Calculated properties

| formula | space group | system | functional | remark | result |
|---|---|---|---|---|---|
| tetragonal Ba-Zn-Al-Sn compound BaZn2AlSn | I4mm, #107 | - | PET-MAD-S 1.6 (machine-learned potential) | without LO-TO splitting | highest-frequency Γ mode without LO–TO splitting 255 cm^-1 |
| orthorhombic Pt-Pd-Cu compound PtPd2Cu(001) surface | Cmcm, #63 | thickness t = 9.6 Å | r²SCAN | - | nearest-neighbor distance averaged over all atoms 2.626 Å; film thickness t from the outermost nuclear positions 7.727 Å; smallest interatomic separation 2.566 Å |
| tetragonal La-Cu-Ga-Sn compound LaCu2GaSn(100) surface | P4/nmm, #129 | thickness t = 10.9 Å | GGA-PBEsol | doubtful: the cells may differ in a second way, such as a distortion that only some of them made, so their differences needn't come from the stated change | WF 4.01 eV |
| hexagonal CNNb2(11-20) surface | P-6m2, #187 | thickness t = 4.5 Å | PET-MAD-S 1.6 (machine-learned potential) | - | specific surface energy 3.10 J m⁻² |